Calculated properties

compound; system; theory; remark; result
gaseous tBuSH; name: tert-butanethiol; G0W0@ωB97X-D3(BJ)//ωB97X-D3(BJ); -; "vertical ionization energy from occupied level 1 (counted from the HOMO, degenerate levels as one) 9.2 eV; vertical ionization energy from occupied level 2 (counted from the HOMO, degenerate levels as one) 11.3 eV; vertical ionization energy from occupied level 3 (counted from the HOMO, degenerate levels as one) 12.2 eV; vertical ionization energy from occupied level 4 (counted from the HOMO, degenerate levels as one) 13.1 eV; vertical ionization energy from occupied level 5 (counted from the HOMO, degenerate levels as one) 13.4 eV; vertical ionization energy from occupied level 6 (counted from the HOMO, degenerate levels as one) 14.2 eV"
gaseous RuOF3; name: trifluorooxoruthenium; G0W0@ωB97X-D3(BJ)//ωB97X-D3(BJ); not checked against measurements; "vertical ionization energy from occupied level 1 (counted from the HOMO, degenerate levels as one) 11.4 eV; vertical ionization energy from occupied level 2 (counted from the HOMO, degenerate levels as one) 11.7 eV; vertical ionization energy from occupied level 3 (counted from the HOMO, degenerate levels as one) 14.5 eV; vertical ionization energy from occupied level 4 (counted from the HOMO, degenerate levels as one) 14.8 eV; vertical ionization energy from occupied level 5 (counted from the HOMO, degenerate levels as one) 15.2 eV; vertical ionization energy from occupied level 6 (counted from the HOMO, degenerate levels as one) 15.6 eV"
gaseous Ge(NHMe)(NEtMe); name: (ethylmethylamido)(methylamido)germanium; G0W0@ωB97X-D3(BJ)//ωB97X-D3(BJ); -; "vertical ionization energy from occupied level 1 (counted from the HOMO, degenerate levels as one) 8.2 eV; vertical ionization energy from occupied level 2 (counted from the HOMO, degenerate levels as one) 9.0 eV; vertical ionization energy from occupied level 3 (counted from the HOMO, degenerate levels as one) 9.4 eV; vertical ionization energy from occupied level 4 (counted from the HOMO, degenerate levels as one) 11.7 eV; vertical ionization energy from occupied level 5 (counted from the HOMO, degenerate levels as one) 12.5 eV; vertical ionization energy from occupied level 6 (counted from the HOMO, degenerate levels as one) 13.1 eV"
gaseous GeCl3(NCO); name: trichloro(isocyanato)germane; G0W0@ωB97X-D3(BJ)//ωB97X-D3(BJ); -; "vertical ionization energy from occupied level 1 (counted from the HOMO, degenerate levels as one) 12.0 eV; vertical ionization energy from occupied level 2 (counted from the HOMO, degenerate levels as one) 12.3 eV; vertical ionization energy from occupied level 3 (counted from the HOMO, degenerate levels as one) 12.6 eV; vertical ionization energy from occupied level 4 (counted from the HOMO, degenerate levels as one) 13.1 eV; vertical ionization energy from occupied level 5 (counted from the HOMO, degenerate levels as one) 13.3 eV; vertical ionization energy from occupied level 6 (counted from the HOMO, degenerate levels as one) 14.9 eV"
gaseous ReF; name: rhenium monofluoride; G0W0@ωB97X-D3(BJ)//ωB97X-D3(BJ); "not checked against measurements; a ground state's spin is unsure"; "vertical ionization energy from occupied level 1 (counted from the HOMO, degenerate levels as one) 7.5 eV; vertical ionization energy from occupied level 2 (counted from the HOMO, degenerate levels as one) 9.6 eV; vertical ionization energy from occupied level 3 (counted from the HOMO, degenerate levels as one) 10.0 eV; vertical ionization energy from occupied level 4 (counted from the HOMO, degenerate levels as one) 10.5 eV; vertical ionization energy from occupied level 5 (counted from the HOMO, degenerate levels as one) 14.7 eV; vertical ionization energy from occupied level 6 (counted from the HOMO, degenerate levels as one) 15.5 eV"
gaseous NiHI; name: hydridoiodonickel; G0W0@ωB97X-D3(BJ)//ωB97X-D3(BJ); not checked against measurements; "vertical ionization energy from occupied level 1 (counted from the HOMO, degenerate levels as one) 9.7 eV; vertical ionization energy from occupied level 2 (counted from the HOMO, degenerate levels as one) 9.7 eV; vertical ionization energy from occupied level 3 (counted from the HOMO, degenerate levels as one) 9.8 eV; vertical ionization energy from occupied level 4 (counted from the HOMO, degenerate levels as one) 10.5 eV; vertical ionization energy from occupied level 5 (counted from the HOMO, degenerate levels as one) 10.6 eV; vertical ionization energy from occupied level 6 (counted from the HOMO, degenerate levels as one) 11.9 eV"
gaseous ZrCl(NMe2); name: chloro(dimethylamido)zirconium; G0W0@ωB97X-D3(BJ)//ωB97X-D3(BJ); "not checked against measurements; a ground state's spin is unsure"; "vertical ionization energy from occupied level 1 (counted from the HOMO, degenerate levels as one) 6.5 eV; vertical ionization energy from occupied level 2 (counted from the HOMO, degenerate levels as one) 6.7 eV; vertical ionization energy from occupied level 3 (counted from the HOMO, degenerate levels as one) 9.0 eV; vertical ionization energy from occupied level 4 (counted from the HOMO, degenerate levels as one) 11.0 eV; vertical ionization energy from occupied level 5 (counted from the HOMO, degenerate levels as one) 11.2 eV; vertical ionization energy from occupied level 6 (counted from the HOMO, degenerate levels as one) 11.6 eV"
gaseous Ta(NH2)5; name: pentaamidotantalum; G0W0@ωB97X-D3(BJ)//ωB97X-D3(BJ); not checked against measurements; "vertical ionization energy from occupied level 1 (counted from the HOMO, degenerate levels as one) 8.5 eV; vertical ionization energy from occupied level 2 (counted from the HOMO, degenerate levels as one) 9.3 eV; vertical ionization energy from occupied level 3 (counted from the HOMO, degenerate levels as one) 9.5 eV; vertical ionization energy from occupied level 4 (counted from the HOMO, degenerate levels as one) 9.8 eV; vertical ionization energy from occupied level 5 (counted from the HOMO, degenerate levels as one) 11.5 eV; vertical ionization energy from occupied level 6 (counted from the HOMO, degenerate levels as one) 12.6 eV"
gaseous CoCl2(PH3); name: dichloro(phosphine)cobalt; G0W0@ωB97X-D3(BJ)//ωB97X-D3(BJ); not checked against measurements; "vertical ionization energy from occupied level 1 (counted from the HOMO, degenerate levels as one) 10.0 eV; vertical ionization energy from occupied level 2 (counted from the HOMO, degenerate levels as one) 10.0 eV; vertical ionization energy from occupied level 3 (counted from the HOMO, degenerate levels as one) 10.6 eV; vertical ionization energy from occupied level 4 (counted from the HOMO, degenerate levels as one) 10.6 eV; vertical ionization energy from occupied level 5 (counted from the HOMO, degenerate levels as one) 10.7 eV; vertical ionization energy from occupied level 6 (counted from the HOMO, degenerate levels as one) 11.1 eV"
gaseous Pd(OAc); name: (acetato)palladium; G0W0@ωB97X-D3(BJ)//ωB97X-D3(BJ); not checked against measurements; "vertical ionization energy from occupied level 1 (counted from the HOMO, degenerate levels as one) 9.2 eV; vertical ionization energy from occupied level 2 (counted from the HOMO, degenerate levels as one) 9.2 eV; vertical ionization energy from occupied level 3 (counted from the HOMO, degenerate levels as one) 9.6 eV; vertical ionization energy from occupied level 4 (counted from the HOMO, degenerate levels as one) 9.8 eV; vertical ionization energy from occupied level 5 (counted from the HOMO, degenerate levels as one) 10.0 eV; vertical ionization energy from occupied level 6 (counted from the HOMO, degenerate levels as one) 10.2 eV"
gaseous MoCl6; name: molybdenum hexachloride; G0W0@ωB97X-D3(BJ)//ωB97X-D3(BJ); not checked against measurements; "vertical ionization energy from occupied level 1 (counted from the HOMO, degenerate levels as one) 11.1 eV; vertical ionization energy from occupied level 2 (counted from the HOMO, degenerate levels as one) 11.8 eV; vertical ionization energy from occupied level 3 (counted from the HOMO, degenerate levels as one) 13.4 eV; vertical ionization energy from occupied level 4 (counted from the HOMO, degenerate levels as one) 14.4 eV; vertical ionization energy from occupied level 5 (counted from the HOMO, degenerate levels as one) 14.8 eV; vertical ionization energy from occupied level 6 (counted from the HOMO, degenerate levels as one) 15.2 eV"
gaseous Mo(iPrCp)H; name: hydrido(isopropylcyclopentadienyl)molybdenum; G0W0@ωB97X-D3(BJ)//ωB97X-D3(BJ); "not checked against measurements; a ground state's spin is unsure"; "vertical ionization energy from occupied level 1 (counted from the HOMO, degenerate levels as one) 6.2 eV; vertical ionization energy from occupied level 2 (counted from the HOMO, degenerate levels as one) 7.0 eV; vertical ionization energy from occupied level 3 (counted from the HOMO, degenerate levels as one) 7.1 eV; vertical ionization energy from occupied level 4 (counted from the HOMO, degenerate levels as one) 7.3 eV; vertical ionization energy from occupied level 5 (counted from the HOMO, degenerate levels as one) 9.1 eV; vertical ionization energy from occupied level 6 (counted from the HOMO, degenerate levels as one) 9.4 eV"
gaseous c-C5F8; name: octafluorocyclopentene; G0W0@ωB97X-D3(BJ)//ωB97X-D3(BJ); -; "vertical ionization energy from occupied level 1 (counted from the HOMO, degenerate levels as one) 11.7 eV; vertical ionization energy from occupied level 2 (counted from the HOMO, degenerate levels as one) 13.2 eV; vertical ionization energy from occupied level 3 (counted from the HOMO, degenerate levels as one) 14.0 eV; vertical ionization energy from occupied level 4 (counted from the HOMO, degenerate levels as one) 15.7 eV; vertical ionization energy from occupied level 5 (counted from the HOMO, degenerate levels as one) 15.8 eV; vertical ionization energy from occupied level 6 (counted from the HOMO, degenerate levels as one) 16.2 eV"
gaseous GeCl3(NC4H8); name: trichloro(pyrrolidino)germane; G0W0@ωB97X-D3(BJ)//ωB97X-D3(BJ); -; "vertical ionization energy from occupied level 1 (counted from the HOMO, degenerate levels as one) 9.4 eV; vertical ionization energy from occupied level 2 (counted from the HOMO, degenerate levels as one) 11.8 eV; vertical ionization energy from occupied level 3 (counted from the HOMO, degenerate levels as one) 12.0 eV; vertical ionization energy from occupied level 4 (counted from the HOMO, degenerate levels as one) 12.0 eV; vertical ionization energy from occupied level 5 (counted from the HOMO, degenerate levels as one) 12.1 eV; vertical ionization energy from occupied level 6 (counted from the HOMO, degenerate levels as one) 12.4 eV"
gaseous ZrCl2(OH)2; name: dichlorodihydroxozirconium; G0W0@ωB97X-D3(BJ)//ωB97X-D3(BJ); not checked against measurements; "vertical ionization energy from occupied level 1 (counted from the HOMO, degenerate levels as one) 11.4 eV; vertical ionization energy from occupied level 2 (counted from the HOMO, degenerate levels as one) 11.7 eV; vertical ionization energy from occupied level 3 (counted from the HOMO, degenerate levels as one) 12.1 eV; vertical ionization energy from occupied level 4 (counted from the HOMO, degenerate levels as one) 12.3 eV; vertical ionization energy from occupied level 5 (counted from the HOMO, degenerate levels as one) 12.6 eV; vertical ionization energy from occupied level 6 (counted from the HOMO, degenerate levels as one) 12.8 eV"
gaseous Mo(vtms)(CO)4; name: tetracarbonyl(vinyltrimethylsilane)molybdenum; G0W0@ωB97X-D3(BJ)//ωB97X-D3(BJ); "not checked against measurements; a structure keeps a stray imaginary mode"; "vertical ionization energy from occupied level 1 (counted from the HOMO, degenerate levels as one) 7.5 eV; vertical ionization energy from occupied level 2 (counted from the HOMO, degenerate levels as one) 7.7 eV; vertical ionization energy from occupied level 3 (counted from the HOMO, degenerate levels as one) 7.9 eV; vertical ionization energy from occupied level 4 (counted from the HOMO, degenerate levels as one) 10.6 eV; vertical ionization energy from occupied level 5 (counted from the HOMO, degenerate levels as one) 11.4 eV; vertical ionization energy from occupied level 6 (counted from the HOMO, degenerate levels as one) 11.9 eV"
gaseous SnMeF; name: fluoro(methyl)tin; G0W0@ωB97X-D3(BJ)//ωB97X-D3(BJ); -; vertical ionization energy from occupied level 1 (counted from the HOMO, degenerate levels as one) 9.0 eV
gaseous InH(OMe)2; name: hydridodimethoxoindium; G0W0@ωB97X-D3(BJ)//ωB97X-D3(BJ); -; vertical ionization energy from occupied level 1 (counted from the HOMO, degenerate levels as one) 9.9 eV